DFT results

Li3GaP2 (Ibam); DFT-PBE; volume 16.8 Å³/atom